Formula  Space group  System  Method  Remark  Result
InGaZnO4 in a low-density amorphous state at 4.75 g/cm³  -  Ga atom (bonded to 4 O at 1.83 to 1.87 Å), non-defective cell, melt-quench realization 7  DFT-r2SCAN  such values missed their lab check; a learned potential made the glass  NQCC C_Q for Ga-71 12.4 MHz; electric field gradient asymmetry parameter 0.53
gaseous MoO(OEt)  -  name: ethoxooxomolybdenum  B2GP-PLYP-D3(BJ)//ωB97X-D3(BJ)  not checked against measurements  IP_vert 7.55 eV; adiabatic ionisation potential (AIP) 7.46 eV; EA_vert 0.83 eV; adiabatic EA 0.92 eV; vertical electron detachment energy of the anion 0.93 eV
gas-phase electron-impact dissociative ionization WOCl4(C2H4) + e⁻ → Cl⁺ + WOCl3(C2H4) + 2e⁻  -  -  r²SCAN-D4//ωB97X-D3(BJ)  not checked against measurements  thermodynamic energy threshold E_thr at 0 K 15.93 eV
Co on Mo's site in free-standing monolayer 2H-MoTe2  -  -  r²SCAN+rVV10  such values missed their lab check  (2+/+) double donor level above the valence band -0.52 eV; (2+/+) double donor level below the conduction band 1.69 eV; ε(+2/+1) vs. vacuum -5.59 eV; (+/0) donor level above the valence band 0.21 eV; (+/0) donor level below the conduction band 0.96 eV; ε(+1/0) vs. vacuum -4.87 eV
Ge-substituted Pca2₁ Hf0.5Zr0.5O2, 6.25% of cation sites  -  (001) film, -1% biaxial strain, Hf15Zr15Ge2O64 SQS cell, homogeneous polarization switching via Pbcm with O crossing the cation planes  r²SCAN+rVV10  -  transition-state volume per cation 32.28 Å^3; calculated E_g (at the transition state) 4.16 eV
gas-phase electron-impact dissociative ionization CHFI + e⁻ → F⁺ + CHI + 2e⁻  -  -  B2GP-PLYP-D3(BJ)//ωB97X-D3(BJ)  not checked against measurements; a ground state's spin is unsure  thermodynamic energy threshold E_thr at 0 K 22.22 eV
β-Ga2O3  -  Ga-site Li (LiGa), 4-fold O-coordinated Ga site, mean distance 1.84 Å, total magnetic moment 1 μB for q = -1 and 0 μB for q = -2, metastable configuration for q = -2  DFT-HSE06  such barriers missed their lab check, and real ones can be far lower  classical electron capture barrier at charge -1 from the configuration coordinate diagram 0.20 eV; Marcus barrier for electron capture in charge state -1 0.31 eV
adsorbate-free α-Al2O3(0001)  -  ordered monolayer of the carboxylic acid C13H10O2 (R-COOH → RCOO* + H*, R = biphenyl-4-yl, H* on a surface anion), grafting density 5.11 molecules/nm², 2 per simulation cell  BEEF-vdW on rev-vdW-DF2 geometries  not checked against measurements  energy change per molecule on reaction of the gas with the uncoated surface (negative if energy is released) -2.26 eV
amorphous Si3N4 surface with 4.3 NH2 nm⁻² and 4.3 NH nm⁻²  -  reaction N-H* + MoCl5 → N-MoCl4* + HCl at a full inhibitor layer of benzotriazole (bound by benzotriazole + NH2* → C6H4N3* + NH3; 3.4 per nm²), in-plane cell area 1.16 nm², pressure of the gas 10 Pa  transition-state theory on rev-vdW-DF2//r²SCAN+rVV10  not checked against measurements; a higher saddle may lie on the way; an unconfirmed saddle; its edge-sharing tetrahedra may be unusually reactive; one patch of a glass that a learned potential made; other bonds change too; the by-product is still bonded; the slab has a lower form; with estimated vibrations  log10 of the net rate per site in s⁻¹ at 250 °C, for this reaction in the absence of competing ones -21.5; log10 of the net rate per site in s⁻¹ at 400 °C, for this reaction in the absence of competing ones -17.1; log10 of the net rate per site in s⁻¹ at 550 °C, for this reaction in the absence of competing ones -14.4
MeOH adsorbed on hydroxylated monoclinic HfO2(001), with 7.6 bridging OH per nm²  -  coverage 0.95 per nm², intact  HSE06-D3//r²SCAN+rVV10  not checked against measurements  adsorption energy (negative if bound) -1.04 eV
amorphous Ga-Zn-O with Ga:Zn = 1:1  -  O atom (bonded to 2 Ga and 1 Zn; 3.27 Å from the defect) at an O vacancy (charge +2; the missing O was bonded to 1 Ga and 3 Zn; nearest metals Zn at 2.0 Å, Zn at 2.3 Å, Zn at 2.5 Å, Ga at 3.2 Å and Ga at 3.2 Å)  HSE06 on r²SCAN geometries  such values missed their lab check; a learned potential made the glass; includes a lasting rearrangement of the glass  ¹⁷O quadrupolar coupling constant C_Q 6.94 MHz
short-circuited metal-insulator-metal stack of hexagonal wurtzite AlN(0001) with IrO2-terminated SrIrO3(001) on both sides  -  8 cation planes thick, cubic perovskite SrIrO3 strained to fit the film, single domain  LDA on r²SCAN+rVV10 geometries  not checked against measurements; an electrode reconstructed; an interface reacted  out-of-plane electric field E_film (negative if opposed to the polarization P) -2.7 MV/cm
C54 TiSi2(001) / 3 atomic planes of N-terminated rock-salt TiN(111) / bcc Mo(110) junction  -  bottom to top, 7:18:20 surface-cell matching, strain up to 3.1%, close-packed rows rotated by 15° then 0° from one crystal to the next, a < b < c  DFT-r2SCAN  an idealized interface  layer spacing where the lower TiSi2 slab meets TiN 1.61 angstrom; shortest Si–N interatomic distance at the lower TiSi2/TiN interface 1.77 angstrom; shortest Si–Ti interatomic distance at the lower TiSi2/TiN interface 2.79 angstrom; shortest Ti–N interatomic distance at the lower TiSi2/TiN interface 1.94 angstrom; shortest Ti-Ti distance (between the lower TiSi2 and the TiN) 2.74 Å
isolated neutral Ca–Pt atom pair  -  lowest-energy state found, ratio of the interatomic potential to the unscreened nuclear repulsion  scalar-relativistic r²SCAN  not checked against measurements  Coulomb screening factor for atoms 0.7 Å apart 0.0210; Coulomb screening factor for atoms 0.8 Å apart 0.0140; Coulomb screening factor for atoms 0.9 Å apart 0.00941
SiCl4 on O-terminated TiN(111), with a full O layer occupying the next N layer's sites  -  undissociated, 1.08 molecules/nm²  rev-vdW-DF2  not checked against measurements; an idealized termination  adsorption energy (negative if bound) -0.36 eV
α-quartz SiO2  P3221  Pt on Si's site, charge 0, spin 1, about C2 symmetry, nucleus: O with 1 Si at 1.62 Å and 1 Pt at 1.87 Å, 1.87 Å from the atom with the most spin, mean of 2 alike  PBEsol on HSE06 geometries  -  a_iso(¹⁷O) -6.61 MHz; ¹⁷O dipolar hyperfine coupling T (A∥ = a_iso + 2T) -17.0 MHz; quadrupolar coupling constant χ of oxygen-17 -5.73 MHz; atomic spin population (Voronoi partitioning) 0.234 electrons
step H2O* + Cl* → HCl* + OH* on the Si-terminated (112) facet of the tetragonal phase of WSi2  -  -  rev-vdW-DF2  this method missed its lab check; a lower minimum lies just before the saddle; the top lies below the separated reactants or products  E_TS − E_IS, with the reactants adsorbed separately as the initial state 0.28 eV
SiBrCl(ads) on NbSi2(10-12) with Si termination  -  -  RPBE//rev-vdW-DF2  the same calculation in rev-vdW-DF2 missed its lab check  reaction energy of formation from gaseous HCl, SiH4, HBr and H2 -1.39 eV
gas-phase dissociative electron attachment e⁻ + WOCl4(OMe2) → WOCl3(OMe2) + Cl⁻  -  -  ωB97M-V//ωB97X-D3(BJ)  not checked against measurements  thermodynamic energy threshold E_thr at 0 K -1.13 eV
chain-C6 adsorbed on Al-terminated RuAl(100)  -  chain-C6: a chain of bare carbon atoms  rev-vdW-DF2  -  q_ads (Bader) -2.43 e; ΔΦ_ads at an area of 1.07 nm² per adsorbate 0.88 eV; top harmonic vibrational frequency of the adsorbed species 1955 1/cm
otherwise H-saturated Si(001)(2×1)  -  reaction SiH3Cl(g) → SiH3* + Cl* (dissociative adsorption) at the two atoms of one dimer (bare Si and bare Si), 2.36 nm² supercell  HSE06-D3(BJ)//r²SCAN+rVV10 with a ωB97M-V cluster correction  not checked against measurements  adsorption energy before reaction, E(adsorbed) − E(separated) -0.62 eV; energy of reaction, from isolated reactants to product -2.53 eV
dissociation step *CH3CH2C(O)CCHCCHCH → *CH3CH2C(O)CCHC + *C2H2 on the (110) facet of Mo  -  -  harmonic transition-state theory on rev-vdW-DF2  this method missed its lab check on barriers; the barrier may be too low, as DFT didn't follow the whole path  log10 of the forward rate constant in s⁻¹ at 200 °C 7.1; log10 of the forward rate constant in s⁻¹ at 300 °C 8.2; log10 of the forward rate constant in s⁻¹ at 400 °C 8.9; log₁₀(k_−1/s⁻¹), reverse step, per site with θ = 1 for each reacting adsorbate, T = 300 °C 2.6
O at an interstitial site in amorphous In-Ga-Zn oxide (In:Ga:Zn = 3:1:1 at. ratio)  -  at a site where it rests at charge 0 as a peroxide ion, with O bonded to Zn at 2.00 Å, In at 2.19 Å, In at 2.21 Å, and O bonded to In at 2.33 Å, In at 2.42 Å, Zn at 2.50 Å, In at 2.55 Å, Fermi level at the conduction band minimum, against ½O2  HISS  a learned potential made the glass; not checked against measurements, and a related check on crystals missed; a single hole may be bound too weakly; one site in one model  energy required to form the defect in charge state -1 -0.24 eV
gaseous AsO  -  name: arsenic monoxide  binary-encounter-Bethe (BEB) theory on Hartree-Fock orbitals with an ωB97M-V threshold  not checked against measurements  Maxwellian electron-impact ionization rate coefficient at T_e = 2 eV 2.4e-16 m³/s; Maxwellian electron-impact ionization rate coefficient at T_e = 3 eV 1.5e-15 m³/s; Maxwellian electron-impact ionization rate coefficient at T_e = 5 eV 8e-15 m³/s; Maxwellian electron-impact ionization rate coefficient at T_e = 10 eV 3.7e-14 m³/s
single Cu adatom on the Ru(0001) surface alloy with 25 at.% Si in the outermost layer  -  -  RPBE  the same calculation in r2SCAN+rVV10 missed its lab check on metal adatoms; the added element's arrangement is assumed  energy of adsorption from the free atom (negative for stable adsorption) -2.607 eV
COOH* → CO* + OH* on Co/Si-terminated CoSi2(110)  -  -  harmonic transition-state theory on optB88-vdW//rev-vdW-DF2  the same calculation in rev-vdW-DF2 missed its lab check on barriers; the saddle is mainly another motion than the bond's breaking  log10 of the forward rate constant in s⁻¹ at 200 °C 5.6; log10 of the forward rate constant in s⁻¹ at 300 °C 7.0; log10 of the forward rate constant in s⁻¹ at 400 °C 8.1; log₁₀(k_−1/s⁻¹), reverse step, per site with θ = 1 for each reacting adsorbate, T = 300 °C -5.2
C  Fd-3m  interstitial Si, neutral, 2 unpaired electrons, 1e20 defects/cm³  PBEsol (partly with r²SCAN force constants) + T-matrix and Boltzmann transport  the same calculation in r2SCAN missed its lab check; leaves out scattering by the defect's spin or reorientation; from a small supercell, whose images affect the defect strongly  phononic thermal conductivity k_ph at 200 K 1130 W/(m K); phononic thermal conductivity k_ph at 400 K 453 W/(m K); phononic thermal conductivity k_ph at 600 K 371 W/(m K)
a (001) superlattice of rutile TiO2 and SiO2  -  1 and 1 cation planes in turn, stress-free, space group Cmmm, the ideal rutile cell's axes a ≤ b  DFT-PBEsol  the same calculation in r2SCAN+rVV10 missed its lab check; undoped rutile TiO2 comes out much too soft  soft-mode frequency ω_s in the a direction 253 1/cm; soft-mode frequency (E ∥ b) 253 1/cm; ω_soft (E ∥ c) 72 1/cm; soft-mode fraction of the ionic dielectric tensor component ε_ion,aa 0.57; ratio of the soft-mode dielectric strength to the ionic permittivity along b 0.57; Δε_soft/ε_ion along c 0.97
amorphous In-Zn-O with In:Zn = 1:3  -  Zn atom (bonded to 3 O at 1.91 to 1.95 Å), non-defective cell, melt-quench realization 3  DFT-r2SCAN  such values missed their lab check; a learned potential made the glass  electric quadrupole interaction constant C_Q(⁶⁷Zn) 45.5 MHz; electric field gradient asymmetry parameter 0.23
Mg on In's site with added H near the interface of amorphous HfO2 on amorphous In2O3  -  3.0 Å into the amorphous In2O3 from interface 1  DFT-r2SCAN  one site in one model; a metastable level in HSE06; the glass itself may hold the carrier; its depth differs with its charge; the same calculation in HSE06 missed its lab check  E_t − E_v (+2/+1), a-In2O3 0.73 eV
gaseous tris(N,N'-diisopropylformamidinato)indium (In(iPr-fmd)3)  -  N atom (bonded to 2 C and In; one of 6 alike), free molecule  HSE06 ΔSCF on r²SCAN+rVV10 geometries  its lab check passed, but lacked some of these elements  N 1s core ionization energy (vacuum-level reference, calibrated using one measured peak) 402.73 eV; ΔBE(N 1s) vs. gas-phase NH3 (reference N bonded to 3 H) -2.79 eV
gas-phase electron-impact dissociative ionization NbFCl4 + e⁻ → F⁺ + NbCl4 + 2e⁻  -  -  ωB97M-V//ωB97X-D3(BJ)  not checked against measurements  thermodynamic energy threshold E_thr at 0 K 21.84 eV